vdW-DF2 gives the (10-10) surface of hexagonal Pt2Si (P-62m, hexagonal) (16.9 Å thick) (remark: doubtful: it includes the strain energy of another functional's geometry) a surface energy of 1.01 J/m2.
DFT-LDA gives the (010) surface of BaAg2SnS4 (I222) (7.1 Å film) (remark: doubtful: it includes the strain energy of another functional's geometry) a surface energy of 0.37 J/m2.
GGA-PBEsol predicts that the (100) surface of monoclinic Ru5Rh2 (C2/m, monoclinic) (4.4 Å thick) has a surface energy of 3.03 J/m2.
PET-OMAD-S (machine-learned potential) predicts that the (100) surface of ScAg2 (I4/mmm) (3.6 Å film) has a surface energy of 1.57 J/m2.